First-principles data

transition-state theory on rev-vdW-DF2//r²SCAN+rVV10 predicts that the reaction tBuCOOH → O2CtBu* + H* (by O-H scission; tBuCOOH = pivalic acid) on a-HfO₂ slab with 6.7 surface OH per nm² (1.19 nm² periodic slab, gas held at 10 Pa) (remark: this method missed its lab check on sticking probabilities; a lower path may exist; an unconfirmed saddle; one patch of a glass that a learned potential made; other bonds change too; the product can fall back, so it assumes a further step that takes 1 s; with estimated vibrations) has a log10 of the net rate per site in s⁻¹ at 150 °C, ignoring competing reactions of 1.3, a log10 of the net rate per site in s⁻¹ at 250 °C, ignoring competing reactions of -0.4, a log10 of the net rate per site in s⁻¹ at 350 °C, ignoring competing reactions of -2.6 and a log10 of the net rate per site in s⁻¹ at 450 °C, ignoring competing reactions of -4.2. transition-state theory on rev-vdW-DF2//r²SCAN+rVV10 gives the reaction Ti(NMe2)4 → C8H23N4Ti* + H* (by C-H scission; Ti(NMe2)4 = tetrakis(dimethylamido)titanium) at a full inhibitor layer of aniline (bound by aniline → C6H6N* + ½ H2; 1.9 per nm²) on bare Ru(0001) (1.57 nm² cell, gas at 10 Pa) (remark: not checked against measurements; assumes that the H is carried off; with estimated vibrations) a log10 of the net rate per site in s⁻¹ at 150 °C, ignoring competing reactions of -4.3, a log10 of the net rate per site in s⁻¹ at 250 °C, ignoring competing reactions of -4.8 and a log10 of the net rate per site in s⁻¹ at 350 °C, ignoring competing reactions of -5.1. transition-state theory on r²SCAN+rVV10 predicts that the reaction N-H* + Ru(EtCp)2 → N-Ru(EtCp)* + EtCpH (Ru(EtCp)2 = bis(ethylcyclopentadienyl)ruthenium) at a full inhibitor layer of hexafluoroacetylacetone (enol) (bound by Hhfac + NH2* → C5HO2F6* + NH3; 1.7 per nm²), less one molecule per cell, on amorphous Si₃N₄ with 4.3×10¹⁴ cm⁻² NH₂ and 4.3×10¹⁴ cm⁻² NH (1.16 nm² periodic slab, gas held at 10 Pa) (remark: not checked against measurements; its edge-sharing tetrahedra may be unusually reactive; one patch of a glass that a learned potential made; the slab has a lower form; with estimated vibrations) has a log10 of the net rate per site in s⁻¹ at 150 °C, ignoring competing reactions of -18.3, a log10 of the net rate per site in s⁻¹ at 250 °C, ignoring competing reactions of -14.7 and a log10 of the net rate per site in s⁻¹ at 350 °C, ignoring competing reactions of -12.6. transition-state theory on rev-vdW-DF2//r²SCAN+rVV10 gives the reaction O-H* + AlMe2(OiPr) → O-AlMe(OiPr)* + CH4 (AlMe2(OiPr) = isopropoxodimethylaluminium) on TiN(111) terminated by a full O overlayer where the next N plane would sit, with one H per three O (0.93 nm² periodic slab, gas held at 10 Pa) (remark: this method missed its lab check on sticking probabilities) a log10 of the net rate per site in s⁻¹ at 150 °C, ignoring competing reactions of 4.4, a log10 of the net rate per site in s⁻¹ at 250 °C, ignoring competing reactions of 4.3, a log10 of the net rate per site in s⁻¹ at 350 °C, ignoring competing reactions of 4.3 and a log10 of the net rate per site in s⁻¹ at 450 °C, ignoring competing reactions of 4.3. transition-state theory on r²SCAN+rVV10 gives the reaction [C7H7N]H* + Hf(NMe2)4 → [C7H7N]Hf(NMe2)3* + HNMe2 (Hf(NMe2)4 = tetrakis(dimethylamido)hafnium) at a full inhibitor layer of p-toluidine (bound by toluidine → C7H8N* + ½ H2; 2.0 per nm²) on clean (110) facet of W (1.48 nm² periodic slab, gas held at 10 Pa) (remark: not checked against measurements; with estimated vibrations) a log10 of the net rate per site in s⁻¹ at 150 °C, ignoring competing reactions of -1.7, a log10 of the net rate per site in s⁻¹ at 250 °C, ignoring competing reactions of -2.7 and a log10 of the net rate per site in s⁻¹ at 350 °C, ignoring competing reactions of -3.3. transition-state theory on r²SCAN+rVV10 predicts that the reaction [C2H3O2]* + Ru(acac)3 → acac* + [C2H3O2]Ru(acac)2 (Ru(acac)3 = tris(acetylacetonato)ruthenium) at a full inhibitor layer of acetic acid (bound by AcOH + OH* → C2H3O2* + H2O; 0.7 per nm²) on methylated amorphous SiO2 (a model of SiOCH), with 2.8 Si-CH3 and 1.4 OH per nm² (1.45 nm² cell, gas at 10 Pa) (remark: not checked against measurements; a higher saddle may lie on the way; an unconfirmed saddle; crowded by its periodic images; one patch of a glass that a learned potential made; the by-product is still bonded; the slab may have a lower form; with estimated vibrations) has a log10 of the net rate per site in s⁻¹ at 150 °C, ignoring competing reactions of -22.7, a log10 of the net rate per site in s⁻¹ at 250 °C, ignoring competing reactions of -19.3 and a log10 of the net rate per site in s⁻¹ at 350 °C, ignoring competing reactions of -17.0. transition-state theory on r²SCAN+rVV10 gives the reaction SiH3(nBu) → SiH2(nBu)* + H* (SiH3(nBu) = butylsilane) on clean (111) facet of Cu (0.88 nm² periodic slab, gas held at 10 Pa) (remark: this method missed its lab check on sticking probabilities; assumes that the H is carried off; no saddle was found) a log10 of the net rate per site in s⁻¹ at 150 °C, ignoring competing reactions of 4.4, a log10 of the net rate per site in s⁻¹ at 250 °C, ignoring competing reactions of 4.4, a log10 of the net rate per site in s⁻¹ at 350 °C, ignoring competing reactions of 4.4 and a log10 of the net rate per site in s⁻¹ at 450 °C, ignoring competing reactions of 4.3. transition-state theory on r²SCAN+rVV10 predicts that the reaction MoCl5 → MoCl4* + Cl* at a full inhibitor layer of pyrrole (bound by pyrrole → C4H4N* + ½ H2; 4.6 per nm²), less one molecule per cell, on clean (110) facet of Mo (1.54 nm² periodic slab, gas held at 10 Pa) (remark: not checked against measurements; other bonds change too; the inhibitors move aside, over an unknown barrier; the product can fall back, so it assumes a further step that takes 1 s; with estimated vibrations) has a log10 of the net rate per site in s⁻¹ at 250 °C, ignoring competing reactions of -1.0, a log10 of the net rate per site in s⁻¹ at 400 °C, ignoring competing reactions of -0.8 and a log10 of the net rate per site in s⁻¹ at 550 °C, ignoring competing reactions of -0.6. transition-state theory on optB88-vdW//r²SCAN+rVV10 predicts that the reaction C3H7Cl2OSi* + H* → C3H8Cl2OSi at a full inhibitor layer of trichloro(propyl)silane (bound by Si(nPr)Cl3 + H* → SiC3H7Cl2* + HCl; 2.7 per nm²) on a-Al₂O₃ slab with 7.2 surface OH per nm² (1.11 nm² supercell) (remark: r2SCAN+rVV10 missed its lab check on layers' densities and losses; one patch of a glass that a learned potential made; the loss may only thin the layer; the slab has a lower form) has a log10 of the net rate per site in s⁻¹ at 150 °C, ignoring competing reactions of -2.0, a log10 of the net rate per site in s⁻¹ at 250 °C, ignoring competing reactions of 1.9, a log10 of the net rate per site in s⁻¹ at 350 °C, ignoring competing reactions of 4.6 and a log10 of the net rate per site in s⁻¹ at 450 °C, ignoring competing reactions of 6.4. transition-state theory on HSE06-D3(BJ)//r²SCAN+rVV10 gives the reaction Ru(EtCp)(NC4H4) → RuC11H13N(H)* (in which the surface's O-H bond parts, with what it took from the surface in brackets; Ru(EtCp)(NC4H4) = (ethylcyclopentadienyl)(pyrrolyl)ruthenium) on a-Ta₂O₅ slab with 4.7 surface OH per nm² (1.27 nm² periodic slab, gas held at 10 Pa) (remark: r2SCAN+rVV10 missed its lab check on sticking probabilities; no saddle was found; one patch of a glass that a learned potential made; the path is probably at a poor site; the product can fall back, so it assumes a further step that takes 1 s; the slab has a lower form) a log10 of the net rate per site in s⁻¹ at 150 °C, ignoring competing reactions of -3.2, a log10 of the net rate per site in s⁻¹ at 250 °C, ignoring competing reactions of -2.7, a log10 of the net rate per site in s⁻¹ at 350 °C, ignoring competing reactions of -2.4 and a log10 of the net rate per site in s⁻¹ at 450 °C, ignoring competing reactions of -2.7. transition-state theory on r²SCAN+rVV10 gives the reaction O-[C4H12NSi]* + Hf(NMe2)4 → O-Hf(NMe2)3* + [C4H12NSi]NMe2* (Hf(NMe2)4 = tetrakis(dimethylamido)hafnium) at a full inhibitor layer of bis(dimethylamino)dimethylsilane (bound by SiMe2(NMe2)2 + H* → SiC4H12N* + C2H7N; 2.3 per nm²), less one molecule per cell, on hydroxylated ZrO₂(1̄11) in the monoclinic phase, with 4.5 bridging OH/nm² (1.33 nm² periodic slab, gas held at 10 Pa) (remark: not checked against measurements; an unconfirmed saddle; the product can fall back, so it assumes a further step that takes 1 s; with estimated vibrations) a log10 of the net rate per site in s⁻¹ at 150 °C, ignoring competing reactions of -32.3, a log10 of the net rate per site in s⁻¹ at 250 °C, ignoring competing reactions of -26.4 and a log10 of the net rate per site in s⁻¹ at 350 °C, ignoring competing reactions of -24.8. transition-state theory on optB88-vdW//r²SCAN+rVV10 predicts that the reaction O-H* + HfCp2Cl2 → O-Hf(C5H5)Cl2* + CpH (with further changes of bonds; HfCp2Cl2 = dichlorobis(cyclopentadienyl)hafnium) on amorphous TiO2 with 4.1 OH per nm² (1.46 nm² cell, gas at 10 Pa) (remark: r2SCAN+rVV10 missed its lab check on sticking probabilities; one patch of a glass that a learned potential made; other bonds change too; with estimated vibrations) has a log10 of the net rate per site in s⁻¹ at 150 °C, ignoring competing reactions of 4.0, a log10 of the net rate per site in s⁻¹ at 250 °C, ignoring competing reactions of 4.0, a log10 of the net rate per site in s⁻¹ at 350 °C, ignoring competing reactions of 3.4 and a log10 of the net rate per site in s⁻¹ at 450 °C, ignoring competing reactions of 2.7.